First-principles data

[HSE06] LuSe2 (Pmmn, #59), +1.5% uniaxial strain along [100] (remark: doubtful: the cells may differ in a second way, such as a distortion that only some of them made, so their differences needn't come from the stated change): computed bandgap energy = 0.30 eV
[HSE06] HgMg5S4Se2 (P3m1, #156): a = 4.122 Å, c-axis length = 19.86 Å, density ρ = 3.457 g/cc, avg. NN distance r_NN = 2.477 Å, shortest bond length from Hg to its first coordination sphere = 2.546 Å, first-shell Hg bond distance (max.) = 2.671 Å
[MN12-SX] In3O12Sc3W (R3, #146) (remark: doubtful: the run may have ended in a false, metastable or unconverged electronic or spin state): computed minimum direct band gap = 4.435 eV
[vdW-DF-cx] BiS3Sc2Y2 (Cmmm, #65): cell volume per atom = 21.3 A^3/atom
[HSE06] paraelectric barium aluminate, +2.4% biaxial strain in the (0001) plane (remark: doubtful): hole conductivity effective mass (directional harmonic mean) = 2.556 m₀
[r2SCAN] AuCu2Pd3Pt2 (C2/m, #12): shortest bond length from Pd to its first coordination sphere = 2.721 Å, first-shell Pd bond distance (max.) = 2.760 Å
[HSE06] MoO8V2 (Cmm2, #35), +1.5% uniaxial strain along [100]: computed minimum direct band gap = 2.501 eV
[PET-OMat-S (machine-learned potential)] HgPb2SeTe2 (I4/mmm, #139): enthalpy of formation = -0.27 eV atom⁻¹
[PBEsol] Ag3BiGa2Se6 (C2/m, #12): density of states N(E) averaged over approximately E_F ± 0.4 eV = 0.228 states/eV per atom
[HSEsol] As4NbTi4VZr2 (Amm2, #38): density of states N(E) averaged over approximately E_F ± 0.4 eV = 0.419 states/eV per atom, spin polarization around the Fermi energy = 6.40 %, maximum local spin moment = 2.240 μ_B
[PBEsol] CdInSb (R3m, #160): cell volume per atom = 27.1 A^3/atom
[PBEsol+DMFT] CoHf5Zn4 (P4/mmm, #123): largest long-lived d-shell local moment in the paramagnetic state = 0.410 μ_B, largest equal-time local magnetic moment of any d shell = 1.500 μ_B, quasiparticle mass enhancement = 1.145
[MACE-MPA-0 (machine-learned potential)] TiNbRu2Co2 (Imm2), +2.25% biaxial strain in the (010) plane: cell volume per atom = 14.4 A^3/atom
[PBEsol] Co6Rh (C2/m, #12): enthalpy of formation = 0.05 eV atom⁻¹
[HSE06] A-gadolinium oxide, +1% biaxial strain in the (10-10) plane: maximum local spin moment = 6.844 μ_B
[MACE-MPA-0 (machine-learned potential)] Ag5Zn3 (P2/m, #10): Hill-averaged shear modulus G_H = 18.69 GPa, Hill-averaged Young's modulus = 51.93 GPa, VRH Poisson's ratio = 0.389, polycrystalline longitudinal sound velocity = 3.356 km s⁻¹, polycrystalline transverse sound velocity = 1.430 km s⁻¹, Θ_D (elastic) = 188.3 K
[EAM (force field)] MoTa3W2 (Cmmm, #65): cell volume per atom = 16.8 A^3/atom
[r2SCAN] BaEu4Y4 (I4/mmm, #139): polycrystalline transverse sound velocity = 1.496 km s⁻¹, Θ_D (elastic) = 146.4 K
[SevenNet-l3i5 (machine-learned potential)] Ni8TaV (Pmmm, #47): cell volume per atom = 11.7 A^3/atom
[HSE06] Co2NiAl5 (I4mm): computed bandgap energy = 0.00 eV
[PBEsol] SSeSn3Te (Imm2, #44): computed bandgap energy = 0.00 eV
[r2SCAN] CuLaS3Sr (Cmcm, #63), -1.6% uniaxial strain along [010]: first-shell La bond distance (max.) = 2.889 Å, avg. transverse strain ε_T = 0.436 %
[TASK] Mg3Se2Te4Zn3 (P3m1, #156): computed bandgap energy = 2.93 eV
[HSE12s] CoIn4La2Ru3 (P-4m2, #115): density of states N(E) averaged over approximately E_F ± 0.2 eV = 0.387 states/eV per atom